## MgHgSe2 (P1)
r²SCAN+rVV10 results
mean force-constant self-term for Mg: 86 N/m
mean force-constant self-term for Hg: 78 N/m
mean force-constant self-term for Se: 106 N/m

## Re4Si7 (Cm), holes
r²SCAN + SOC results
remark: The undoped crystal's own electrons and holes change the coefficient by 10 μV/K or more up to 10¹⁹ per cm³ at 300 K, up to 10²⁰ at 600 K and up to 10²⁰ at 900 K, and the second set's often at heavier doping and lower temperature too. Those values, of which some even have their sign reversed, hang on the overlap, and on giving electrons and holes the same relaxation time. HSE06 gives these bands a gap of 0.25 eV
(PF/τ)_max (300 K): 6.1 ×10¹⁰ W/(m K² s)
(PF/τ)_max (600 K): 9.8 ×10¹⁰ W/(m K² s)
(PF/τ)_max (900 K): 11 ×10¹⁰ W/(m K² s)